{"compound": "Al(CH3)BrCl_ad → Al(CH3)Br_ad + Cl_ad on Al-terminated γ-TiAl (110)", "method": "RPBE//rev-vdW-DF2", "remark": "this method puts whole depositions too far uphill", "reaction energy E_rxn, non-interacting separate adsorbates [eV]": 0.13}